Computed values

| Crystal | Symmetry | System | Theory | Defect formation enthalpy ΔHf [eV] |
|---|---|---|---|---|
| InGa3P2Sb2 | R3m | neutral Sb vacancy (next to 1 Ga and 3 In), 32-atom cell, from the pure elements | MACE-MPA-0 (machine-learned potential) | 0.2 |